ωB97X-D3(BJ) run on bimolecular gas-phase insertion step SiCl2 + Si(CH3)4 → CH3Si(CH3)2SiCl2CH3 finished: Hirshfeld charge on the less positive Si at the reaction site in the product = 0.27 e, Hirshfeld charge on the more positive Si at the reaction site in the product = 0.28 e